Relaxed structures from a DFT study of the reaction Si-H* + SiH(NMe2)3 → Si-SiH(NMe2)2* + HNMe2 (ligand exchange on a hydrogen-ended surface) on Si(111), with one H on each top Si atom

They can include metastable forms, forms that only their symmetry keeps from distorting, and reference structures, such as a clean host or a free molecule. Many lattices were held, and may come from another functional. Learned potentials proposed many of the starting structures, and made any amorphous part.

A slab (4 C, 30 H, 2 N and 55 Si atoms), relaxed in r2SCAN+rVV10 with the first 27 atoms held:
91
Lattice="11.531 0 0 -5.7655 9.9861 0 0 0 30" pbc="T T F"
H 1.922 1.11 6
H 5.765 1.11 6
H 9.609 1.11 6
H 0 4.438 6
H 3.844 4.438 6
H 7.687 4.438 6
H -1.922 7.767 6
H 1.922 7.767 6
H 5.766 7.767 6
Si 1.922 1.11 7.496
Si 5.765 1.11 7.496
Si 9.609 1.11 7.496
Si 0 4.438 7.496
Si 3.844 4.438 7.496
Si 7.687 4.438 7.496
Si -1.922 7.767 7.496
Si 1.922 7.767 7.496
Si 5.766 7.767 7.496
Si 0 0 8.28
Si 3.844 0 8.28
Si 7.687 0 8.28
Si -1.922 3.329 8.28
Si 1.922 3.329 8.28
Si 5.766 3.329 8.28
Si -3.844 6.657 8.28
Si 0 6.657 8.28
Si 3.844 6.657 8.28
Si -0.001 0.002 10.622
Si 3.845 0.002 10.622
Si 7.686 0 10.619
Si -1.925 3.333 10.632
Si 1.922 3.33 10.624
Si 5.768 3.334 10.632
Si -0.009 6.649 10.631
Si 3.854 6.649 10.63
Si 7.688 6.65 10.637
Si 0 2.221 11.404
Si 3.845 2.221 11.406
Si 7.687 2.215 11.41
Si 1.924 5.55 11.403
Si -3.843 8.877 11.396
Si 0.002 8.872 11.395
Si 3.841 8.874 11.39
Si -1.927 5.543 11.452
Si 5.772 5.545 11.455
Si 1.925 5.546 13.749
Si -3.842 8.884 13.738
Si 0.006 8.879 13.737
Si 3.837 8.881 13.729
Si 0.002 2.219 13.751
Si 3.843 2.221 13.754
Si 7.687 2.236 13.757
Si -1.932 5.534 13.823
Si 5.782 5.538 13.828
Si 1.923 1.11 14.511
Si 5.764 1.107 14.504
Si 9.611 1.107 14.5
Si 0.017 4.431 14.529
Si 3.835 4.433 14.533
Si -1.918 7.785 14.505
Si 1.924 7.767 14.505
Si 5.761 7.793 14.5
Si 7.693 4.421 14.647
H 1.92 1.102 16.008
H 5.725 1.07 15.998
H 9.649 1.065 15.993
H 0.087 4.401 16.02
H 3.766 4.401 16.025
H 1.927 7.776 16.002
H -1.911 7.88 15.997
H 5.747 7.909 15.989
H 7.669 2.239 16.937
Si 7.702 3.72 16.914
H 6.462 6.208 17.108
H -2.534 6.165 17.242
H 4.817 5.766 17.586
N -2.331 4.12 17.658
N 6.231 4.201 17.662
H -0.893 5.663 17.667
C 5.881 5.597 17.804
C -1.957 5.498 17.888
H 9.651 2.157 18.245
H -0.489 3.256 18.19
H 4.398 3.415 18.324
H 5.766 2.29 18.392
C -1.556 3.181 18.444
C 5.472 3.331 18.539
H 6.078 5.971 18.822
H -2.133 5.804 18.932
H -1.655 3.371 19.524
H 5.62 3.587 19.6

A slab (4 C, 30 H, 2 N and 55 Si atoms), relaxed in r2SCAN+rVV10 with the first 27 atoms held:
91
Lattice="11.531 0 0 -5.7655 9.9861 0 0 0 30" pbc="T T F"
H 1.922 1.11 6
H 5.765 1.11 6
H 9.609 1.11 6
H 0 4.438 6
H 3.844 4.438 6
H 7.687 4.438 6
H -1.922 7.767 6
H 1.922 7.767 6
H 5.766 7.767 6
Si 1.922 1.11 7.496
Si 5.765 1.11 7.496
Si 9.609 1.11 7.496
Si 0 4.438 7.496
Si 3.844 4.438 7.496
Si 7.687 4.438 7.496
Si -1.922 7.767 7.496
Si 1.922 7.767 7.496
Si 5.766 7.767 7.496
Si 0 0 8.28
Si 3.844 0 8.28
Si 7.687 0 8.28
Si -1.922 3.329 8.28
Si 1.922 3.329 8.28
Si 5.766 3.329 8.28
Si -3.844 6.657 8.28
Si 0 6.657 8.28
Si 3.844 6.657 8.28
Si 7.685 0.01 10.631
Si 1.925 3.327 10.622
Si 5.772 3.327 10.632
Si 9.603 3.331 10.637
Si -3.84 6.651 10.632
Si -0.011 6.651 10.63
Si 3.845 6.656 10.619
Si -5.764 9.983 10.622
Si -1.92 9.984 10.624
Si 0.002 2.218 11.396
Si 3.847 2.216 11.406
Si 1.922 5.55 11.393
Si 5.765 5.548 11.411
Si -3.841 8.874 11.404
Si 0.003 8.873 11.403
Si 3.841 8.874 11.392
Si 7.689 2.223 11.453
Si -1.927 5.542 11.452
Si 0.01 2.213 13.738
Si 1.932 5.548 13.735
Si 0.002 8.874 13.747
Si 3.848 8.865 13.733
Si 3.846 2.214 13.752
Si 7.687 2.232 13.824
Si -1.936 5.539 13.823
Si 5.785 5.535 13.759
Si -3.841 8.874 13.751
Si 1.925 1.105 14.51
Si 5.757 1.097 14.53
Si 9.631 1.09 14.501
Si 0.024 4.429 14.503
Si 3.845 4.434 14.502
Si -1.918 7.778 14.528
Si 1.925 7.764 14.505
Si 5.769 7.765 14.503
Si 7.679 4.442 14.646
H 9.72 1.028 15.991
H 1.918 1.107 16.008
H 5.693 1.052 16.021
H 0.114 4.387 15.994
H 3.793 4.42 15.996
H 1.931 7.762 16.003
H 5.756 7.82 15.996
H -1.911 7.852 16.02
Si 7.074 4.785 16.917
H 5.79 5.525 16.939
H 8.569 2.44 17.159
H -1.69 4.643 17.222
H 7.336 1.258 17.616
N 6.71 3.273 17.65
H -1.284 6.317 17.623
N -3.342 5.85 17.677
C 7.728 2.262 17.834
C -1.956 5.482 17.87
H -3.148 7.869 18.233
H 5.087 2.093 18.272
H 4.801 3.842 18.31
H 6.733 7.225 18.301
C 5.548 3.066 18.492
C -3.749 6.984 18.484
H 8.118 2.252 18.864
H -1.751 5.183 18.91
H 5.806 3.078 19.563
H -3.621 6.789 19.56

A slab (4 C, 30 H, 2 N and 55 Si atoms), relaxed in r2SCAN+rVV10 with the first 27 atoms held:
91
Lattice="11.531 0 0 -5.7655 9.9861 0 0 0 30" pbc="T T F"
H 1.922 1.11 6
H 5.766 1.11 6
H 9.609 1.11 6
H 0 4.438 6
H 3.844 4.438 6
H 7.687 4.438 6
H -1.922 7.767 6
H 1.922 7.767 6
H 5.766 7.767 6
Si 1.922 1.11 7.496
Si 5.766 1.11 7.496
Si 9.609 1.11 7.496
Si 0 4.438 7.496
Si 3.844 4.438 7.496
Si 7.687 4.438 7.496
Si -1.922 7.767 7.496
Si 1.922 7.767 7.496
Si 5.766 7.767 7.496
Si 0 0 8.28
Si 3.844 0 8.28
Si 7.687 0 8.28
Si -1.922 3.329 8.28
Si 1.922 3.329 8.28
Si 5.766 3.329 8.28
Si -3.844 6.658 8.28
Si 0 6.658 8.28
Si 3.844 6.658 8.28
Si 0.003 0.002 10.626
Si 3.84 0.001 10.627
Si 7.685 0.003 10.62
Si -1.923 3.329 10.63
Si 1.921 3.325 10.627
Si 5.769 3.329 10.635
Si 3.859 6.648 10.627
Si -0.004 6.657 10.621
Si 7.688 6.653 10.635
Si -0.001 2.219 11.421
Si 3.845 2.219 11.417
Si 7.69 2.216 11.421
Si -1.919 5.546 11.422
Si 1.924 5.552 11.383
Si -3.844 8.874 11.417
Si 0 8.876 11.397
Si 3.841 8.873 11.383
Si 5.777 5.54 11.452
Si 1.913 5.557 13.72
Si -0.006 8.879 13.74
Si 3.831 8.877 13.718
Si -0.005 2.22 13.776
Si 3.843 2.218 13.77
Si 7.684 2.234 13.775
Si -1.938 5.54 13.775
Si 5.776 5.541 13.826
Si -3.844 8.876 13.771
Si 1.92 1.109 14.53
Si 5.769 1.103 14.52
Si 9.601 1.092 14.511
Si 3.814 4.445 14.511
Si 0.009 4.45 14.512
Si -1.916 7.765 14.52
Si 1.917 7.769 14.494
Si 5.744 7.787 14.512
Si 7.699 4.429 14.623
H 9.612 1.01 16.003
H 1.925 1.106 16.027
H 5.758 1.053 16.013
H 0.085 4.482 16.003
H 3.717 4.459 16.002
H -1.877 7.8 16.012
H 1.929 7.763 15.992
H 5.68 7.866 16.002
H 9.566 3.349 16.852
Si 8.283 4.09 16.886
H 5.521 4.241 17.232
H 6.776 6.414 17.223
N -2.875 5.587 17.646
H 5.113 2.575 17.657
N 7.175 3.022 17.651
H -3.515 7.597 17.654
C 5.799 3.405 17.879
C 7.637 6.589 17.873
H 6.981 1.003 18.211
H -1.23 6.757 18.237
H 8.634 1.64 18.251
H -0.955 5.007 18.262
C 7.59 1.886 18.451
C -1.693 5.786 18.463
H 5.625 3.713 18.922
H 7.279 6.584 18.915
H 7.481 2.083 19.529
H -1.929 5.771 19.539

A slab (4 C, 30 H, 2 N and 55 Si atoms), relaxed in r2SCAN+rVV10 with the first 27 atoms held:
91
Lattice="11.531 0 0 -5.7655 9.9861 0 0 0 30" pbc="T T F"
H 1.922 1.11 6
H 5.766 1.11 6
H 9.609 1.11 6
H 0 4.438 6
H 3.844 4.438 6
H 7.687 4.438 6
H -1.922 7.767 6
H 1.922 7.767 6
H 5.766 7.767 6
Si 1.922 1.11 7.496
Si 5.766 1.11 7.496
Si 9.609 1.11 7.496
Si 0 4.438 7.496
Si 3.844 4.438 7.496
Si 7.687 4.438 7.496
Si -1.922 7.767 7.496
Si 1.922 7.767 7.496
Si 5.766 7.767 7.496
Si 0 0 8.28
Si 3.844 0 8.28
Si 7.687 0 8.28
Si -1.922 3.329 8.28
Si 1.922 3.329 8.28
Si 5.766 3.329 8.28
Si -3.844 6.658 8.28
Si 0 6.658 8.28
Si 3.844 6.658 8.28
Si 0.004 0.001 10.626
Si 3.841 0 10.627
Si 7.686 0.017 10.627
Si 1.922 3.324 10.627
Si 5.768 3.33 10.634
Si 9.606 3.331 10.635
Si -3.844 6.656 10.63
Si -0.003 6.653 10.621
Si 3.846 6.652 10.62
Si -0.002 2.219 11.418
Si 3.846 2.218 11.416
Si -1.922 5.549 11.422
Si 1.922 5.546 11.396
Si 5.766 5.549 11.42
Si -3.843 8.874 11.42
Si 0.005 8.874 11.385
Si 3.84 8.875 11.379
Si 7.688 2.231 11.453
Si 1.921 5.539 13.739
Si 0.005 8.863 13.722
Si 3.839 8.862 13.713
Si 0 2.216 13.771
Si 3.844 2.216 13.769
Si 7.688 2.23 13.827
Si -1.936 5.535 13.775
Si 5.779 5.536 13.773
Si -3.843 8.87 13.775
Si 1.923 1.105 14.528
Si 5.759 1.079 14.513
Si 9.618 1.075 14.509
Si 0.002 4.441 14.52
Si 3.841 4.441 14.515
Si -1.904 7.764 14.513
Si 1.924 7.758 14.493
Si 5.748 7.767 14.506
Si 7.688 4.451 14.625
H 5.724 0.992 16.004
H 9.656 0.974 15.999
H 1.924 1.109 16.025
H 0.052 4.461 16.013
H 3.791 4.454 16.008
H -1.841 7.812 16.005
H 1.929 7.772 15.991
H 5.681 7.821 15.997
Si 7.667 5.131 16.889
H 7.666 6.613 16.855
H 8.976 2.676 17.145
H 6.46 2.659 17.292
H 4.785 3.127 17.61
H -0.941 3.164 17.675
N -2.384 4.702 17.652
N 6.188 4.707 17.653
C 9.515 3.317 17.848
C 5.831 3.324 17.888
H 4.316 5.554 18.116
H 5.69 6.668 18.206
H -0.585 5.536 18.348
H -1.972 6.639 18.349
C 5.373 5.642 18.403
C -1.666 5.607 18.53
H 5.953 3.045 18.947
H 9.286 2.967 18.867
H 5.44 5.462 19.488
H -1.841 5.375 19.593
